Calculated properties

| compound | symmetry | system | functional | remark | result |
|---|---|---|---|---|---|
| orthorhombic Ge1 Hf2 O8 Sn1 | Immm | at 2.5 GPa | PBEsol | - | longest distance from Sn to its first shell of neighbours 2.095 Å; change in volume -1.153 % |
| monoclinic Ge1 Sb4 Sn1 Te8 | Cm | +1.2% biaxial strain in the (001) plane | PBEsol | - | longest distance from Sn to its first shell of neighbours 3.380 Å; strain normal to the (001) plane -0.766 % |
| Ag5CuSn2 | Pmm2 | - | PBE | - | longest distance from Sn to its first shell of neighbours 3.076 Å |
| orthorhombic O8 Si1 Sn3 | Cmmm | at 20 GPa | PBE | - | longest distance from Sn to its first shell of neighbours 2.063 Å; change in volume -8.076 % |
| monoclinic Hf1 O6 Sn1 Sr2 | C2/m | at 1.5 GPa | PBE | - | longest distance from Sn to its first shell of neighbours 2.084 Å; change in volume -0.977 % |
| orthorhombic Fe4 Ge7 Sn1 | Amm2 | +2% biaxial strain in the (100) plane | PBEsol | - | longest distance from Sn to its first shell of neighbours 3.225 Å; strain normal to the (100) plane -0.939 % |
| monoclinic Cd1 Ge2 O7 Sn1 | C2 | -2.4% biaxial strain in the (001) plane | r2SCAN | - | longest distance from Sn to its first shell of neighbours 2.092 Å; strain normal to the (001) plane 2.484 % |
| orthorhombic Sn | Imma | - | PBEsol | - | longest distance from Sn to its first shell of neighbours 3.498 Å |
| Hf1 S1 Se3 Sn1 | - | isolated sheet, +3% biaxial strain in its plane | PBEsol | doubtful | longest distance from Sn to its first shell of neighbours 3.219 Å |
| orthorhombic Ge3 Si2 Sn1 | Imm2 | +0.5% uniaxial strain along [001] | r2SCAN | - | longest distance from Sn to its first shell of neighbours 2.646 Å; mean transverse strain -0.133 % |
| monoclinic Ge1 Si10 Sn1 | Cm | -2% biaxial strain in the (100) plane | r2SCAN | - | longest distance from Sn to its first shell of neighbours 2.534 Å; strain normal to the (100) plane 0.858 % |
| orthorhombic Cu5 Ni1 Sn2 | Pmm2 | - | PBE | - | longest distance from Sn to its first shell of neighbours 2.815 Å |
| orthorhombic Ge4 Si3 Sn1 | Amm2 | - | PBE | - | longest distance from Sn to its first shell of neighbours 2.611 Å |
| beta-SnS | Cmcm | - | PBEsol | - | longest distance from Sn to its first shell of neighbours 2.866 Å |
| orthorhombic Au3 Cu1 Ni2 Sn2 | Amm2 | -3.6% uniaxial strain along [100] | PBEsol | - | longest distance from Sn to its first shell of neighbours 2.919 Å; mean transverse strain 1.877 % |
| orthorhombic Ge1 S2 Sn1 | Pmn2₁ | - | rev-vdW-DF2 | - | longest distance from Sn to its first shell of neighbours 2.665 Å |
| Li2Ba2Cd3Sn3 | Cm | -1.5% biaxial strain in the (100) plane | PBEsol | doubtful: the k-mesh, or the interpolation on it, may be too coarse | longest distance from Sn to its first shell of neighbours 3.031 Å; strain normal to the (100) plane 1.856 % |
| monoclinic Ge1 O8 Si2 Sn1 | Pm | -1.5% biaxial strain in the (100) plane | r2SCAN | - | longest distance from Sn to its first shell of neighbours 2.067 Å; strain normal to the (100) plane 1.567 % |
| monoclinic O4 Si1 Sn1 | P2₁/c | at 4 GPa | PBEsol | - | longest distance from Sn to its first shell of neighbours 2.085 Å; change in volume -1.748 % |
| orthorhombic Ge1 Sn1 | Pmm2 | -1% uniaxial strain along [010] | PBE | - | longest distance from Sn to its first shell of neighbours 2.818 Å; mean transverse strain 0.239 % |
| monoclinic C2 Ge2 Si3 Sn1 | Pm | +1.6% biaxial strain in the (010) plane | r2SCAN | - | longest distance from Sn to its first shell of neighbours 2.275 Å; strain normal to the (010) plane -0.721 % |
| orthorhombic Ge1 Si2 Sn2 | Imm2 | +1.2% uniaxial strain along [100] | r2SCAN | - | longest distance from Sn to its first shell of neighbours 2.765 Å; mean transverse strain -0.244 % |
| orthorhombic In3 Sn2 | Fmmm | +2.4% biaxial strain in the (001) plane | PBEsol | - | longest distance from Sn to its first shell of neighbours 3.433 Å; strain normal to the (001) plane -3.708 % |
| monoclinic Bi2 Ni3 Sn2 | C2/m | +1.5% biaxial strain in the (001) plane | r2SCAN | - | longest distance from Sn to its first shell of neighbours 2.821 Å; strain normal to the (001) plane -1.502 % |